First-principles data

V3Ru in Cmcm; r²SCAN+rVV10; average DOS within approximately ±0.2 eV of the Fermi level: 0.513 states/eV per atom